Calculations on TiZrO4 (C2/m, monoclinic) with LDA yield a directionally averaged hole effective mass (harmonic mean) of 2.464 mₑ.